Computed values

Crystal	Symmetry	Case	Theory	Result
NaAu9Zn3	C2/m, monoclinic	(001) facet	DFT (r2SCAN)	ΔE_H* (r2SCAN) 0.111 eV; CO adsorption energy using the regularized-restored SCAN (r²SCAN) functional -0.41 eV; r²SCAN adsorption energy difference ΔE_H − ΔE_CO 0.52 eV
TbCu16Au4In3	P-43m, cubic	(111) facet, slab: large	DFT (r2SCAN)	ΔE_H* (r2SCAN) -0.63 eV; ΔE_S* (r2SCAN) -1.74 eV; difference in adsorption energies (H minus S) at the r²SCAN level 1.11 eV
YZrGa	I4/mmm, tetragonal	(001) facet	DFT (r2SCAN)	ΔE_H* (r2SCAN) -0.33 eV; OH adsorption energy using the regularized-restored SCAN (r²SCAN) functional -1.841 eV; r²SCAN adsorption energy difference ΔE_H − ΔE_OH 1.51 eV
rock salt scandium monobismuthide	Fm-3m, cubic	(100) facet	DFT (r2SCAN)	ΔE_H* (r2SCAN) 0.70 eV; ΔE_S* (r2SCAN) -0.95 eV; difference in adsorption energies (H minus S) at the r²SCAN level 1.65 eV
UPt	Cmcm	(010) surface	DFT (r2SCAN)	ΔE_H* (r2SCAN) -0.28 eV
Ta5Ga3	I4/mcm, tetragonal	-	DFT (r2SCAN)	ΔE_H* (r2SCAN) -1.34 eV
TiNbC2	R-3m, rhombohedral	(10-14) facet	DFT (r2SCAN)	ΔE_H* (r2SCAN) 0.04 eV; ΔE_N* (r2SCAN) 0.15 eV; difference in adsorption energies (H minus N) at the r²SCAN level -0.103 eV
Zr2InN	P63/mmc	(10-10) surface, slab: large	DFT (r2SCAN)	ΔE_H* (r2SCAN) -0.727 eV
Hf2Ta2C3	R-3m, rhombohedral	(10-17) facet, slab: large	DFT (r2SCAN)	ΔE_H* (r2SCAN) -1.433 eV
Nb7B4C4	Immm, orthorhombic	(001) facet	DFT (r2SCAN)	ΔE_H* (r2SCAN) 0.28 eV
Pd5AlP	P4/mmm, tetragonal	(112) facet	DFT (r2SCAN)	ΔE_H* (r2SCAN) -0.72 eV; ΔE_S* (r2SCAN) -1.477 eV; difference in adsorption energies (H minus S) at the r²SCAN level 0.76 eV
Cu2Sb-type manganese aluminum germanide	-	(001) facet	DFT (r2SCAN)	ΔE_H* (r2SCAN) -0.264 eV; CO adsorption energy using the regularized-restored SCAN (r²SCAN) functional -0.81 eV; r²SCAN adsorption energy difference ΔE_H − ΔE_CO 0.55 eV
Ti2Be3Zn	P6_3/mmc, hexagonal	(10-10) facet	DFT (r2SCAN)	ΔE_H* (r2SCAN) -1.13 eV; OH adsorption energy using the regularized-restored SCAN (r²SCAN) functional -2.389 eV; r²SCAN adsorption energy difference ΔE_H − ΔE_OH 1.25 eV
Pt5Ge	C2/m, monoclinic	(023) facet	DFT (r2SCAN)	ΔE_H* (r2SCAN) -0.51 eV; CO adsorption energy using the regularized-restored SCAN (r²SCAN) functional -1.921 eV; r²SCAN adsorption energy difference ΔE_H − ΔE_CO 1.41 eV
V3Pd5	Pbam, orthorhombic	(201) facet	DFT (r2SCAN)	ΔE_H* (r2SCAN) -0.70 eV; ΔE_S* (r2SCAN) -2.459 eV; difference in adsorption energies (H minus S) at the r²SCAN level 1.76 eV
Ni6AlSi	Fm-3m	(111) surface, slab: large	DFT (r2SCAN)	ΔE_H* (r2SCAN) -0.92 eV; ΔE_S* (r2SCAN) -2.14 eV; difference in adsorption energies (H minus S) at the r²SCAN level 1.22 eV
Fe4GeAs3	Pm, monoclinic	(101) facet	DFT (r2SCAN)	ΔE_H* (r2SCAN) -0.262 eV
CaOsO3	Pnma	(010) surface	DFT (r2SCAN)	ΔE_H* (r2SCAN) -0.81 eV; CH3 adsorption energy using the regularized-restored SCAN (r²SCAN) functional -0.30 eV; r²SCAN adsorption energy difference ΔE_H − ΔE_CH3 -0.50 eV
lanthanum monogermanide	Cmcm, orthorhombic	(021) facet	DFT (r2SCAN)	ΔE_H* (r2SCAN) -0.473 eV; CO adsorption energy using the regularized-restored SCAN (r²SCAN) functional -1.54 eV; r²SCAN adsorption energy difference ΔE_H − ΔE_CO 1.07 eV
NbPdSi	Pnma	(210) surface	DFT (r2SCAN)	ΔE_H* (r2SCAN) -0.63 eV; CO adsorption energy using the regularized-restored SCAN (r²SCAN) functional -1.641 eV; r²SCAN adsorption energy difference ΔE_H − ΔE_CO 1.01 eV
Ti2Ta3W	P-1, triclinic	-	DFT (r2SCAN)	ΔE_H* (r2SCAN) -1.12 eV; OH adsorption energy using the regularized-restored SCAN (r²SCAN) functional -2.506 eV; r²SCAN adsorption energy difference ΔE_H − ΔE_OH 1.39 eV
Ti2ReZn	Fm-3m, cubic	(110) facet	DFT (r2SCAN)	ΔE_H* (r2SCAN) -1.18 eV; ΔE_N* (r2SCAN) -2.37 eV; difference in adsorption energies (H minus N) at the r²SCAN level 1.193 eV
TbCu2Al3	P6/mmm, hexagonal	(0001) facet, slab: large	DFT (r2SCAN)	ΔE_H* (r2SCAN) -0.727 eV
Mn2FeGaN	C2/m, monoclinic	(110) facet	DFT (r2SCAN)	ΔE_H* (r2SCAN) -0.23 eV; ΔE_O* (r2SCAN) -0.42 eV; difference in adsorption energies (H minus O) at the r²SCAN level 0.19 eV
TiV6W5	Immm	(001) surface	DFT (r2SCAN)	ΔE_H* (r2SCAN) -1.10 eV; OH adsorption energy using the regularized-restored SCAN (r²SCAN) functional -2.525 eV; r²SCAN adsorption energy difference ΔE_H − ΔE_OH 1.42 eV
Rh2In3	P-3m1	(0001) surface	DFT (r2SCAN)	ΔE_H* (r2SCAN) -0.51 eV; ΔE_S* (r2SCAN) -0.918 eV; difference in adsorption energies (H minus S) at the r²SCAN level 0.41 eV
Pd5HgSe	P4/mmm	(001) surface	DFT (r2SCAN)	ΔE_H* (r2SCAN) -0.80 eV; CO adsorption energy using the regularized-restored SCAN (r²SCAN) functional -1.928 eV; r²SCAN adsorption energy difference ΔE_H − ΔE_CO 1.13 eV
cobalt triphosphide skutterudite	-	(100) facet, slab: large	DFT (r2SCAN)	ΔE_H* (r2SCAN) -1.00 eV; ΔE_S* (r2SCAN) -0.929 eV; difference in adsorption energies (H minus S) at the r²SCAN level -0.07 eV
molybdenum iron boride	P4/mbm, tetragonal	(201) facet	DFT (r2SCAN)	ΔE_H* (r2SCAN) -0.88 eV; ΔE_N* (r2SCAN) -1.26 eV; difference in adsorption energies (H minus N) at the r²SCAN level 0.375 eV
MnAu8	I4/mmm	(301) surface, slab: large	DFT (r2SCAN)	ΔE_H* (r2SCAN) 0.04 eV; ΔE_N* (r2SCAN) 1.63 eV; difference in adsorption energies (H minus N) at the r²SCAN level -1.587 eV
Hg7In5	C2/m, monoclinic	-	DFT (r2SCAN)	ΔE_H* (r2SCAN) 0.55 eV
Pd3TlH	Pm-3m, cubic	(111) facet	DFT (r2SCAN)	ΔE_H* (r2SCAN) -0.54 eV; ΔE_S* (r2SCAN) -0.621 eV; difference in adsorption energies (H minus S) at the r²SCAN level 0.08 eV